When monoclinic Ta2CdCl6 (#12) is calculated with r²SCAN+D3(BJ), the E_form is -1.2 eV atom⁻¹.